Relaxed structures from a DFT study of an N vacancy near the interface of Si3N4 on GaN(1-100)

They can include metastable forms and reference structures, such as a clean host or a free molecule. Learned potentials proposed many of the starting structures, and made any amorphous part.

A periodic cell (Ga160H36N299Si100, net moment 1 μB), relaxed in HSE06:
595
Lattice="12.7344 10.3688 0 -12.7344 10.3688 0 -0.7444 -0.0573 24.4299" pbc="T T T"
H 7.702 9.899 0.001
Ga -8.052 12.778 0.439
Ga -4.947 12.956 0.443
Ga -1.796 2.434 0.527
N 4.557 4.459 0.52
Ga -1.795 12.804 0.53
Ga 4.683 12.779 0.457
Ga 7.784 12.955 0.454
N 4.558 14.829 0.529
Ga 1.46 2.521 0.647
N -11.312 9.599 0.61
N 1.429 9.604 0.623
N -5.042 4.601 0.701
N 1.288 4.571 0.689
N -1.888 9.687 0.692
N 10.842 9.686 0.691
Ga 1.465 12.889 0.665
N 1.291 14.937 0.702
N -5.045 14.972 0.698
N -1.904 4.454 0.753
N -8 9.68 0.848
N -1.912 14.823 0.757
Ga -8.181 7.74 0.928
Ga -1.896 7.721 0.931
Ga 1.283 7.682 0.917
Ga 4.551 7.743 0.933
N 4.734 9.682 0.858
Ga 1.275 18.047 0.909
Ga -1.903 18.089 0.931
Ga -5.018 7.704 0.961
Ga 7.708 7.705 0.97
N -4.96 9.642 0.974
N 7.766 9.643 0.985
Ga -0.193 10.331 1.522
Ga 12.539 10.33 1.517
N -3.398 12.315 1.543
N 9.338 12.313 1.543
N -0.193 1.916 1.554
Ga 2.952 5.128 1.561
Ga -9.706 10.326 1.625
Ga 3.032 10.326 1.646
N -9.646 12.285 1.573
N -6.476 12.345 1.556
N -0.193 12.285 1.558
N 3.094 12.288 1.605
N 6.253 12.348 1.584
Ga 2.951 15.495 1.577
Ga -3.454 5.132 1.741
Ga -0.287 5.14 1.698
Ga 6.096 5.12 1.68
Ga -3.379 10.376 1.735
Ga 9.353 10.375 1.736
Ga -3.464 15.501 1.747
Ga -0.296 15.508 1.696
Ga 6.104 15.488 1.685
N 2.912 17.445 1.748
N -6.63 7.054 1.833
N 2.917 7.076 1.761
N 6.097 7.053 1.846
Ga -6.511 10.409 1.782
Ga 6.218 10.408 1.803
N -0.322 17.467 1.848
N -3.45 7.071 1.878
N -0.317 7.098 1.851
N -3.455 17.439 1.881
Ga -0.21 2.538 3.434
Ga 3.013 2.537 3.415
N 2.952 4.489 3.41
N -0.205 9.716 3.425
Ga -6.544 12.918 3.426
Ga -3.398 12.923 3.446
Ga -0.214 12.906 3.438
Ga 3.022 12.925 3.448
Ga 9.34 12.921 3.446
N 2.968 14.879 3.444
N -0.21 20.086 3.421
N -0.233 4.491 3.522
N -9.768 9.682 3.459
N 2.985 9.674 3.482
Ga 6.182 12.936 3.457
N -6.601 14.855 3.497
N -0.25 14.859 3.518
N 6.13 14.876 3.512
N -3.422 4.493 3.551
Ga -6.599 7.737 3.615
Ga -3.42 7.749 3.647
Ga 2.952 7.699 3.587
Ga 6.115 7.714 3.638
Ga 9.307 7.748 3.649
Ga -0.251 7.756 3.621
N -6.556 9.696 3.574
N -3.376 9.713 3.553
N 6.16 9.689 3.596
N 9.354 9.712 3.554
N -3.443 14.864 3.561
Ga -0.259 18.126 3.619
Ga 2.933 18.091 3.564
N -8.141 12.243 4.332
N -1.796 1.927 4.392
N 1.402 1.929 4.366
Ga 1.389 5.135 4.412
Ga -11.358 10.344 4.377
Ga -8.182 10.312 4.415
Ga -1.77 10.346 4.424
Ga 1.382 10.339 4.382
Ga 4.553 10.347 4.445
Ga 10.962 10.347 4.423
N -4.976 12.301 4.41
N -1.801 12.296 4.394
N 1.4 12.296 4.37
N 4.592 12.297 4.412
N 7.761 12.297 4.411
Ga 1.366 15.506 4.406
Ga 4.535 15.52 4.43
Ga 4.52 5.015 4.463
Ga -1.815 5.142 4.464
Ga -5.013 5.151 4.464
N 4.523 7.017 4.536
N -8.211 7.105 4.49
N -5.018 7.101 4.53
N -1.829 7.099 4.535
N 1.354 7.093 4.488
N 7.712 7.101 4.536
Ga 7.759 10.347 4.471
Ga -4.972 10.352 4.467
Ga -5.039 15.52 4.476
Ga -1.834 15.511 4.465
N -1.835 17.468 4.535
N 1.349 17.465 4.482
Ga -8.173 13 6.14
Ga 1.411 2.58 6.23
N -11.351 9.71 6.226
N 1.374 9.706 6.231
Ga 1.383 12.927 6.236
Ga -1.786 2.559 6.257
N -5.001 4.515 6.294
N -1.791 4.51 6.301
N 1.473 4.535 6.276
Ga -1.824 7.741 6.346
Ga 1.366 7.744 6.307
Ga -8.193 7.75 6.315
Ga -5.014 7.755 6.342
Ga 4.545 7.757 6.331
Ga 7.726 7.757 6.347
N -8.19 9.706 6.254
N -4.991 9.715 6.285
N -1.786 9.703 6.265
N 4.546 9.712 6.271
N 7.758 9.713 6.288
N 10.958 9.703 6.264
Ga -1.812 12.928 6.258
Ga 4.573 12.94 6.263
Ga 7.755 12.935 6.269
Ga -5.011 12.956 6.265
N -5.1 14.907 6.318
N -1.851 14.878 6.302
N 1.372 14.881 6.256
N 4.553 14.892 6.273
Ga -1.828 18.11 6.346
Ga 1.365 18.114 6.302
Ga -6.602 10.379 7.149
N -0.177 1.932 7.181
Ga -3.406 5.145 7.224
Ga -0.17 5.142 7.198
N -6.607 7.116 7.241
N -3.425 7.1 7.244
N -0.219 7.096 7.223
N 2.951 7.141 7.237
Ga -12.92 10.342 7.184
Ga -3.388 10.347 7.17
Ga -0.197 10.338 7.188
Ga 2.95 10.349 7.18
Ga 9.36 10.345 7.174
Ga -9.77 10.366 7.161
Ga 6.152 10.357 7.169
N -9.727 12.338 7.161
N -3.409 12.306 7.189
N -0.206 12.293 7.186
N 2.972 12.306 7.186
N 6.16 12.314 7.21
N 9.356 12.3 7.193
N -6.621 12.354 7.18
Ga -3.462 15.518 7.231
Ga -0.228 15.506 7.195
Ga 2.961 15.524 7.202
Ga 6.143 15.53 7.221
N -0.224 17.464 7.219
N 2.95 17.479 7.219
Ga 3.099 5.191 7.255
Ga 6.029 5.208 7.295
N 6.136 7.158 7.265
N -3.428 17.47 7.25
Ga -0.182 2.542 9.046
Ga -3.382 2.56 9.049
N -0.2 4.494 9.034
Ga -0.238 7.731 9.046
Ga -9.781 7.765 9.04
N -9.771 9.725 8.996
N -6.586 9.741 8.961
N -3.391 9.688 8.979
N -0.181 9.689 9.025
N 2.962 9.725 9.017
N 6.153 9.743 8.986
N 9.348 9.689 8.985
Ga -3.395 12.928 9.047
Ga -0.195 12.909 9.048
Ga -9.74 12.959 9.027
Ga 2.981 12.957 9.034
N -0.212 14.861 9.032
Ga -0.241 18.099 9.042
N -0.178 20.058 9.021
N -3.435 4.508 9.063
N 2.991 4.534 9.09
Ga -3.446 7.731 9.076
Ga -6.602 7.78 9.069
Ga 2.955 7.771 9.064
Ga 6.135 7.791 9.099
Ga -6.582 12.971 9.059
Ga 6.165 12.967 9.066
N -6.584 14.908 9.112
N -3.446 14.877 9.069
N 2.983 14.907 9.05
N 6.147 14.91 9.06
Ga -3.448 18.102 9.082
Ga -1.817 5.101 9.947
N -1.841 7.054 9.94
Ga -1.801 10.295 9.906
Ga 10.94 10.296 9.908
Ga -8.167 10.408 9.868
Ga -4.981 10.357 9.866
Ga 4.567 10.414 9.879
Ga 7.761 10.362 9.877
Ga -1.824 15.469 9.948
N -1.841 17.423 9.941
N 1.354 17.47 9.944
N -1.778 1.883 9.966
N 1.428 1.915 9.985
Ga 1.378 5.141 9.973
Ga -5.022 5.162 10.04
Ga 4.579 5.184 10.047
N -8.2 7.137 9.978
N -5.041 7.115 10.034
N 1.353 7.101 9.955
N 4.536 7.138 9.998
N 7.698 7.117 10.049
Ga -11.332 10.329 9.986
Ga 1.396 10.331 9.995
N -4.98 12.32 9.988
N -1.791 12.252 9.966
N 1.416 12.285 9.992
N 7.767 12.324 9.996
N -8.179 12.365 10.01
N 4.555 12.372 10.009
Ga 1.378 15.508 9.96
Ga 4.577 15.551 10.011
Ga -5.016 15.534 10.063
N -4.977 9.69 11.632
N 7.761 9.694 11.643
N -8.119 9.783 11.639
N 4.616 9.789 11.649
N -1.788 9.592 11.686
N 10.95 9.592 11.688
Ga -1.756 2.464 11.825
Ga 1.464 2.53 11.834
N -1.83 4.406 11.752
N 1.406 4.474 11.794
Ga -1.9 7.649 11.764
Ga 1.296 7.741 11.761
Ga -8.248 7.828 11.782
Ga 4.487 7.833 11.798
N -11.297 9.697 11.849
Ga -1.761 12.832 11.825
Ga 1.459 12.899 11.836
N -1.833 14.774 11.753
N 1.406 14.843 11.784
Ga -1.899 18.017 11.765
Ga 1.298 18.108 11.752
N -5.074 4.555 11.904
N 4.611 4.623 11.906
Ga -5.081 7.767 11.893
Ga 7.656 7.771 11.907
N 1.434 9.699 11.857
Ga -8.167 13.044 11.876
Ga -4.938 12.969 11.855
Ga 4.567 13.048 11.874
Ga 7.801 12.971 11.859
N -5.072 14.921 11.92
N 4.61 14.994 11.879
Ga -6.508 10.417 12.542
N -0.301 6.968 12.639
Ga -3.377 10.151 12.616
Ga 9.364 10.152 12.622
Ga 6.228 10.423 12.55
N -6.56 12.338 12.646
N 6.176 12.344 12.648
N -0.298 17.335 12.634
N -0.092 1.858 12.749
Ga -0.236 4.967 12.714
N 2.855 7.106 12.711
Ga -12.959 10.252 12.744
Ga -0.23 10.252 12.746
Ga -0.234 15.334 12.709
N 2.856 17.474 12.702
Ga -3.401 4.964 12.787
Ga 2.942 5.172 12.776
N -3.463 6.946 12.764
Ga -9.595 10.338 12.764
Ga 3.138 10.34 12.771
N -3.354 12.11 12.786
N 9.386 12.111 12.787
N -0.097 12.226 12.75
Ga -3.398 15.331 12.795
Ga 2.945 15.54 12.762
N -3.46 17.315 12.77
N -6.732 7.375 12.932
N 6.005 7.378 12.943
Ga -6.613 5.306 13.04
N -9.699 12.302 12.982
N 3.034 12.304 12.981
Ga 6.123 5.305 13.055
H -6.565 12.514 13.65
H 6.169 12.523 13.652
N -8.887 9.167 14.134
N 3.847 9.169 14.141
H -0.764 9.876 14.136
H -0.757 20.249 14.137
Si -10.059 7.983 14.227
Si 2.673 7.986 14.235
N -3.77 9.201 14.199
N 8.967 9.201 14.204
Si -0.297 7.426 14.306
Si -0.294 17.792 14.301
N -3.432 3.886 14.369
N -0.31 4.049 14.354
N 3.167 4.352 14.425
Si -3.457 7.545 14.442
Si -7.276 8.555 14.351
Si 5.459 8.558 14.359
N -6.359 9.971 14.368
N 6.376 9.974 14.375
N -3.43 14.253 14.374
N -0.309 14.418 14.352
N 3.172 14.721 14.413
Si -3.453 17.914 14.447
Si -3.149 2.197 14.507
Si -0.103 2.388 14.457
Si -3.151 12.563 14.507
Si -0.105 12.757 14.458
N 1.06 8.452 14.621
N 1.062 18.818 14.614
Si -9.824 13.037 14.653
Si 2.909 13.039 14.651
N -1.855 7.511 14.965
N -6.717 15.372 15
N 6.017 15.371 14.989
N -1.85 17.88 14.965
N -1.564 1.779 15.116
N -1.566 12.147 15.117
Si -4.853 10.043 15.182
Si 7.883 10.044 15.186
N 1.4 2.15 15.396
N 0.286 6.293 15.429
N 1.4 12.52 15.396
N 0.29 16.66 15.426
H -1.56 0.86 15.539
Si 4.474 4.428 15.533
N -4.314 6.322 15.487
H -1.56 11.228 15.539
Si 4.476 14.797 15.526
N -4.312 16.691 15.491
N -4.147 11.599 15.624
N 8.589 11.6 15.625
N 2.878 7.155 15.696
N 2.881 17.523 15.69
N -7.157 7.58 15.752
N 5.577 7.582 15.759
N -8.466 13.028 15.811
N 4.265 13.031 15.811
Si -3.557 4.685 15.854
Si -0.365 4.828 15.853
H -1.8 7.271 15.947
Si -3.556 15.053 15.858
Si -0.363 15.197 15.852
H -1.792 17.643 15.947
Si -5.976 6.309 16.03
Si 6.76 6.311 16.037
Si 1.276 7.45 16.1
Si 1.278 17.82 16.095
N -1.962 4.858 16.515
N -5.035 9.044 16.54
N 7.701 9.044 16.544
H -5.41 13.892 16.467
H 7.324 13.891 16.463
N -1.959 15.225 16.515
Si -8.535 7.121 16.693
Si 4.197 7.122 16.698
H -6.008 8.787 16.671
H 6.728 8.79 16.675
N -4.481 3.56 16.879
N -10.515 10.481 16.905
N 2.219 10.482 16.908
N -4.48 13.927 16.882
N 4.264 5.379 16.992
N 4.266 15.747 16.986
Si 1.611 1.758 17.14
H 1.571 4.869 17.124
Si 1.611 12.128 17.141
H 1.572 15.239 17.125
N 0.633 4.502 17.238
N 0.634 14.871 17.238
Si -4.084 12.25 17.292
Si 8.65 12.252 17.292
Si -8.321 12.615 17.475
Si 4.413 12.617 17.476
N 0.791 8.026 17.575
H -2.83 9.782 17.596
H 9.904 9.783 17.601
N 0.79 18.394 17.569
N -6.127 6.261 17.892
N 6.609 6.262 17.896
Si -4.208 9.468 17.949
Si -11.703 9.723 17.863
Si 1.032 9.725 17.866
N -0.696 9.947 17.949
N -0.697 20.316 17.946
Si 8.526 9.47 17.953
N -7.961 10.975 18.032
N 4.773 10.978 18.035
Si -1.874 5.34 18.127
N -8.893 8.103 18.079
N 3.84 8.105 18.083
Si -9.311 9.846 18.103
Si 3.423 9.849 18.106
N -9.896 12.894 18.14
N 2.837 12.895 18.143
Si -1.873 15.708 18.127
N -7.118 13.663 18.237
N 5.616 13.663 18.238
N 0.231 1.997 18.272
N -2.64 2.112 18.28
Si 5.372 5.095 18.253
N -1.83 7.033 18.314
N -5.004 11.037 18.296
N 7.73 11.039 18.298
N 0.231 12.366 18.273
N -2.64 12.48 18.28
Si 5.372 15.463 18.25
N -1.832 17.401 18.31
Si -0.657 8.213 18.474
Si -0.658 18.581 18.468
Si -1.24 1.047 18.71
Si 0.363 3.697 18.726
Si -1.239 11.416 18.712
Si 0.364 14.066 18.727
H 2.338 6.19 18.859
H 2.34 16.555 18.851
N -3.403 5.131 18.976
N -4.278 8.075 18.959
N 8.456 8.076 18.964
Si -6.531 10.648 19.021
Si 6.203 10.65 19.024
N -3.402 15.499 18.975
N -1.166 4.215 19.241
N -10.649 9.845 19.242
N 2.086 9.849 19.246
N -1.165 14.584 19.242
Si -5.881 7.51 19.27
Si 6.852 7.512 19.275
Si -2.779 3.516 19.41
Si -3.202 6.839 19.391
Si 3.42 7.002 19.412
N -6.696 9.009 19.398
N 6.038 9.01 19.4
Si -2.778 13.884 19.41
Si -3.203 17.207 19.391
Si 3.42 17.367 19.407
N 4.769 5.86 19.71
N 4.767 16.225 19.708
Si 2.751 2.89 19.86
N 1.562 4.172 19.915
H -5.232 4.352 19.897
Si -6.945 13.141 19.904
Si 5.789 13.141 19.905
Si 2.75 13.258 19.863
N 1.561 14.541 19.919
H -5.23 14.72 19.893
N -0.149 8.37 20.081
H -7.389 8.936 20.136
H 5.344 8.938 20.139
N -0.152 18.733 20.076
N -1.689 10.828 20.366
N 11.042 10.824 20.362
Si -11.257 8.919 20.518
Si 1.48 8.926 20.524
N -6.721 11.546 20.505
N 6.013 11.546 20.509
N -8.427 13.641 20.498
N 4.307 13.639 20.499
N -5.782 14.211 20.586
N 6.95 14.211 20.589
N -9.923 7.822 20.809
N 2.815 7.828 20.814
N -3.293 2.826 20.931
H -0.677 3.354 20.95
N -3.29 13.196 20.932
N -2.767 6.885 21.011
N -5.855 7.229 20.999
N 6.878 7.231 21.004
N -10.628 12.184 20.999
N 2.107 12.185 21.006
H -0.671 13.72 20.959
N -2.767 17.252 21.011
Si 4.776 4.801 21.11
Si 4.777 15.169 21.111
H -2.063 6.174 21.222
Si -0.865 9.507 21.17
H -2.06 16.543 21.221
Si -0.868 19.871 21.165
H -5.759 6.268 21.287
H 6.964 6.27 21.293
H -9.972 11.516 21.377
H 2.763 11.517 21.381
N -0.648 2.535 21.546
Si 1.744 4.976 21.465
Si 1.743 15.345 21.47
Si -2.123 1.704 21.554
Si -2.121 12.075 21.558
N -0.645 12.903 21.559
N -12.046 9.769 21.805
N 0.691 9.774 21.814
N 3.346 5.218 21.875
Si -4.717 13.6 21.876
Si 8.017 13.599 21.879
N 3.346 15.584 21.877
Si 0.944 2.316 22.143
Si 0.948 12.686 22.155
Si -6.852 11.375 22.293
Si 5.882 11.378 22.299
N 1.156 6.381 22.36
Si -2.959 7.823 22.389
Si -5.799 8.263 22.441
Si 6.933 8.265 22.446
N 1.156 16.75 22.365
Si -2.962 18.191 22.389
H -1.177 3.905 22.466
Si 2.616 7.439 22.502
N -1.764 9.055 22.53
H -1.174 14.271 22.477
Si 2.617 17.805 22.499
N -1.766 19.423 22.527
N -4.224 9.028 22.65
N 1.206 3.912 22.658
N 8.508 9.028 22.65
N -6.994 9.585 22.666
N 5.739 9.588 22.673
N 1.208 14.283 22.666
N -7.159 15.219 22.681
N 5.575 15.215 22.684
N -4.29 4.597 22.86
N -1.289 4.846 22.86
N -5.623 12.47 22.902
N 7.111 12.471 22.909
N -4.292 14.966 22.859
N -1.288 15.212 22.872
N -10.052 9.172 23.101
N 2.685 9.173 23.109
N -2.605 11.686 23.197
N 10.13 11.685 23.194
N -8.312 11.614 23.292
N 4.426 11.618 23.307
Si 0.323 5.189 23.425
Si 4.07 5.289 23.429
Si -2.905 10.016 23.387
Si 9.828 10.015 23.385
Si -11.525 10.07 23.378
Si 1.215 10.073 23.389
Si 0.325 15.559 23.434
Si 4.069 15.655 23.432
Si -5.744 5.327 23.523
Si -8.554 9.912 23.524
Si 4.182 9.916 23.534
Si -5.745 15.699 23.523
N 1.004 1.379 23.551
Si -2.787 5.153 23.582
N -5.843 7.024 23.643
N 1.018 11.751 23.565
Si -2.79 15.521 23.585
N -2.848 6.816 23.735
N -8.994 6.917 23.679
N 3.736 6.918 23.684
N 6.885 7.027 23.65
N -2.854 17.184 23.735
H 0.014 6.814 24.087
H -0.004 17.169 24.087
H -5.76 9.84 24.419
